PET-MAD-S 1.6 (machine-learned potential) run on AlLuN4Sc2 (No. 119) (remark: without LO-TO splitting) finished: highest Γ-point phonon frequency = 641 1/cm
PET-OMAD-S (machine-learned potential) run on bcc caesium, -1.6% uniaxial deformation along [001] finished: E_strained − E_unstrained = -0.089 meV per atom, uniaxial tensile stress (negative in compression) = 0.128 GPa
PBE+D3(BJ) run on Se4SnZr (No. 164), biaxial ε∥ = -1.2%, (0001) plane finished: calculated Eg (direct) = 0.719 eV
GGA-PBEsol run on magnesium aluminium oxide (No. 74) finished: lattice constant a = 5.661 Å, lattice parameter b = 5.729 Å, lattice parameter c = 8.062 Å, ρ_calc = 3.614 g/cm³, ⟨dNN⟩ = 1.847 Å, min. NN distance for Al = 1.785 Å; vs expt.: MgAl2O4 (spinel, Fd-3m): density 3.58 g/cm³ (transparent ceramic)
GGA-PBE run on Li4OS3Zr (No. 36), -1.6% uniaxial deformation along [100] (remark: doubtful) finished: me* = 1.84 m_0
B3LYP run on CdHg4MgO6 (No. 156) (remark: doubtful: the k-mesh, or the interpolation on it, may be too coarse) finished: calculated Eg (direct) = 0.507 eV
EAM (force field) run on Au2NiPd2Pt3 (No. 42), biaxial ε∥ = +0.75%, (010) plane finished: average volume per atom = 15.0 Å^3/atom
PBE+U run on AgMn3Na5O6 (No. 15) finished: average volume per atom = 14.3 Å^3/atom
GGA-PBEsol run on 3C-carborundum (No. 216), biaxial ε∥ = +2%, (111) plane finished: total (electronic + ionic) dielectric constant = 10.6; vs expt.: unstrained SiC (3C, F-43m): static permittivity 10
GGA-PBEsol run on orthorhombic LaScO3 (Pnma), +3% uniaxial strain along [100] finished: minimum optical phonon frequency ω_min at the Γ point (imaginary modes negative) = 88.39 1/cm
PBE+D3(BJ) run on Pt4Se5Te3 (P3m1) finished: lattice constant a = 3.886 Å, lattice parameter c = 19.57 Å, ρ_calc = 10.11 g/cm³, ⟨dNN⟩ = 2.594 Å, shortest Te–neighbor distance in the first coordination shell = 2.638 Å, distance from tellurium to the furthest atom in its first coordination sphere = 2.672 Å
WC run on CuTa (No. 166), biaxial ε∥ = +1.5%, (0001) plane finished: calculated energy gap = 0.00 eV
GGA-PBEsol run on CuIMgP (No. 25), under an applied pressure of 1 GPa finished: DOS near EF (about ±0.2 eV) = 0.511 states/eV per atom, average Fermi velocity = 3.441 10⁵ m/s
revPBE+SOC run on AlAs2Ga (No. 156), (0001) plane strained biaxially by +3.6%, remaining dimensions unchanged finished: me* = 0.06 m_0
PBEsol+U run on NbO4Ta (No. 65) finished: average volume per atom = 11.7 Å^3/atom
GGA-PBE run on In2S5Zn2, 2D sheet (remark: doubtful) finished: WF = 3.91 eV
GGA-PBEsol run on Hf3O8Ti (No. 123) finished: average volume per atom = 10.2 Å^3/atom
GGA-PBEsol run on GaN4Y3 (No. 166) (remark: doubtful: it includes the strain energy of another functional's geometry) finished: E_form = -1.38 eV atom⁻¹
optB88-vdW run on S3SeW2 (No. 156) (remark: doubtful: it includes the strain energy of another functional's geometry) finished: E_form = -0.63 eV atom⁻¹
HSE06+D3(BJ)-ATM run on potassium metaantimonate (No. 148) finished: calculated energy gap = 4.23 eV
rigid-ion Morse (force field) run on Mg2SiO4 (P-3m1), started as P-3m1 finished: energy relative to the Pnma phase = 65.60 meV per atom
RPBE run on B1 caesium chloride, +2% uniaxial deformation along [110] finished: total (electronic + ionic) dielectric constant = 8.1; vs expt.: unstrained CsCl (phase not stated): static permittivity 7.2 (single crystal, low frequency)
SevenNet-0 (machine-learned potential) run on PdZrP2 (P4/nmm) finished: E_form = -0.86 eV atom⁻¹
GGA-PBEsol run on FeNaO6Sn2 (No. 15), biaxial ε∥ = +0.8%, (001) plane (remark: not the ground state) finished: me* = 1.92 m_0
GGA-PBE run on vacancy-ordered double perovskite Cs2WCl6 (Fm-3m) finished: Poisson's ratio (Voigt–Reuss–Hill average) = 0.291, polycrystalline longitudinal elastic wave velocity vl = 1.942 km s⁻¹, transverse wave speed cT in a polycrystalline solid = 1.054 km s⁻¹, Debye temperature from elastic wave velocities = 109.4 K
r²SCAN run on half-Heusler NiSbSc finished: me* = 0.80 m_0
GGA-PBE run on AlGaLi2Te4 (No. 82) finished: me* = 0.54 m_0
PET-MAD-S 1.6 (machine-learned potential) run on WGa3 (I4/mmm) (remark: doubtful: the cell is unstable against strain in DFT) finished: elastic constant C11 = 112.1 GPa, elastic constant C12 = 210.2 GPa, elastic constant C13 = 49.94 GPa, elastic constant C33 = 334.8 GPa, elastic constant C44 = 55.85 GPa
LAK run on tetranickel nitride (No. 215), biaxial ε∥ = +2%, (001) plane finished: DOS near EF (about ±0.2 eV) = 0.830 states/eV per atom
GGA-PBEsol run on AlBInN3 (No. 4), -2.4% uniaxial deformation along [010] finished: average volume per atom = 9.8 Å^3/atom
PET-OMAD-S (machine-learned potential) run on Al7As3Sb4 (No. 8) finished: minimum optical phonon frequency ω_min at the Γ point (imaginary modes negative) = 53.06 1/cm
LDA run on TiSiC2 (P3m1), on the lattice of HfSiC2 finished: calculated Eg (direct) = 0.970 eV